First-principles data

monoclinic hafnium oxide (space group No. 14), complex of Sn incorporated on the Hf sublattice and Ti incorporated on the Hf sublattice, charge 0, atom: Sn with 7 O at 2.02 to 2.44 Å, part of the defect by PBEsol ΔSCF on r²SCAN geometries (remark: such values missed their lab check, which had only other elements) → ΔEB(Sn 3d) relative to Sn_Hf (q = 0) -0.01 eV